Calculated properties

TiSnS$_{3}$Se (space group Pm)
functional: HSE06+D3(BJ)
mean atomic volume: 20.9 Å3/atom

CaLuSe$_{2}$ (space group R$\bar{3}$m)
functional: r2SCAN+SOC
mean atomic volume: 23.7 Å3/atom